Computed values

## orthorhombic NbTi3O8 (Pmm2), neutral missing Ti atom (VTi) (site 3 of 3), 24-site supercell, all Δμ = 0 relative to the elemental phases
r²SCAN+SOC results
remark: doubtful: it includes the strain energy of another functional's geometry
formation enthalpy: 10.87 eV